Computed values

[RPBE] Ir self-diffusion along the Σ5 (001) twist grain boundary in fcc Ir (remark: the same calculation in r2SCAN missed its lab check; may depend on the cell's width): activation energy in the easiest direction minus the bulk value = -2.00 eV